Task: estimate the MACE-MPA-0 (machine-learned potential) result for SrLaPt2P2 (P-3m1).
Answer: bulk modulus 98 GPa

Q: What does r²SCAN give for K3YCl6 (R-3) (remark: doubtful)?
A: The effective mass of electrons is 1.96 m_e.

Q: What does GGA-PBEsol give for In substituting for V in CV2 (P-3m1) (1 in 18)?
A: The DOS near EF (about ±0.4 eV) is 0.615 states/eV per atom.

Q: What does r²SCAN give for BaScB2O6 (R-3)?
A: The DOS near EF (about ±0.4 eV) is 0.459 states/eV per atom.

Task: estimate the GGA-PBEsol result for Bi_Sn (site 2 of 2) in HfNbSn2S8 (P3m1) (1 of 6 replaced).
Answer: DOS near EF (about ±0.4 eV) 0.246 states/eV per atom

Task: estimate the vdW-DF-C09 result for a Pd2Au2Ag3(001) slab (C2/m) (12.5 Å thick layer).
Answer: DOS near EF (about ±0.2 eV) 0.281 states/eV per atom

Task: estimate the r2SCAN+SOC result for a Ti2Ta2Zn(100) slab (Fmmm) (6.9 Å thick layer).
Answer: specific surface energy 2.21 J/m²

Q: What does LDA give for Tl substituting for Ge in hexagonal GeSb4Te7 (P-3m1) (1 in 4)?
A: The theoretical energy of the lowest unoccupied state relative to the highest occupied state is 0.000 eV.

Q: What does r²SCAN give for a SrAl(11-20) slab (R-3m) (8.9 Å thick layer)?
A: The DOS near EF (about ±0.2 eV) is 0.984 states/eV per atom.

Task: estimate the evGW0@r2SCAN result for S substituting for Br in NbBr2I2 (Immm) (1 in 12).
Answer: theoretical max. energy gap near EF 1.595 eV and theoretical energy of the lowest unoccupied state relative to the highest occupied state 1.595 eV

Task: estimate the r2SCAN+rVV10 result for La2Ni3Si2 (C2/m).
Answer: DOS near EF (about ±0.2 eV) 0.683 states/eV per atom

Task: estimate the GGA-PBEsol result for AgRhF4 (C2/c).
Answer: a 7.237 angstrom, length of lattice vector b 11.33 angstrom and c 5.338 angstrom

Task: estimate the PET-OMat-S (machine-learned potential) result for Sc3Au2CuZn3 (P-62m) (remark: doubtful: it relaxed to a cell whose proportions differ from the given one's by over 8%).
Answer: V/N 17.8 Å^3/atom

Task: estimate the r²SCAN result for neutral V_Y (15-fold site) in Y5Sb3 (P63/mcm) (32-atom supercell).
Answer: mean outward NN displacement Δr around the defect -0.013 angstrom and greatest distance moved by any host atom 0.124 angstrom

Task: estimate the LDA result for a neutral Ag vacancy (site 1 of 2) in Ag2TlBiCl6 (R3) (30-atom cell) (remark: doubtful).
Answer: total magnetic moment per cell 0.479 μ_B and max. atomic spin moment ms 0.092 μ_B

Task: estimate the r²SCAN result for the (100) surface of TiVGe (P4/nmm) (10.6 Å film).
Answer: ⟨dNN⟩ 2.543 angstrom, slab thickness between the outermost nuclei 9.175 angstrom and shortest interatomic distance 2.461 angstrom